[EAM (force field)] AgCuAl (C2/m), +3% biaxial strain in the (001) plane (remark: doubtful: it relaxed to a cell whose proportions differ from the given one's by over 8%): elastic strain energy = 9.628 meV/atom, average in-plane stress (σxx + σyy)/2 (tensile > 0) = 3.126 GPa
[PET-MAD-S 1.6 (machine-learned potential)] cubic LAO, -0.8% biaxial strain in the (001) plane: elastic strain energy = 1.664 meV/atom, average in-plane stress (σxx + σyy)/2 (tensile > 0) = -3.162 GPa
[PBEsol] MgZnO2 (P3m1), -1% uniaxial strain along [0001]: elastic strain energy = 0.418 meV/atom, uniaxial stress (tension positive) = -1.046 GPa
[LAK] In3GaPAs3 (#25), +1.5% uniaxial strain along [100]: elastic strain energy = 1.641 meV/atom, uniaxial stress (tension positive) = 1.337 GPa
[r2SCAN+D4] SbBr3 (antimony tribromide) (#12), -2.4% uniaxial strain along [100]: elastic strain energy = 1.428 meV/atom, uniaxial stress (tension positive) = -0.506 GPa
[PBE] SrCu2O2 (#141), +2% biaxial strain in the (110) plane: elastic strain energy = 4.555 meV/atom, average in-plane stress (σxx + σyy)/2 (tensile > 0) = 2.456 GPa
[PBEsol] CuAu-ordered GaSb0.5As0.5, +1.6% biaxial strain in the (100) plane: elastic strain energy = 4.773 meV/atom, average in-plane stress (σxx + σyy)/2 (tensile > 0) = 1.935 GPa
[PET-OMat-S (machine-learned potential)] HfO2 (hafnia) (#137), +2% biaxial strain in the (001) plane: elastic strain energy = 15.47 meV/atom, average in-plane stress (σxx + σyy)/2 (tensile > 0) = 10.66 GPa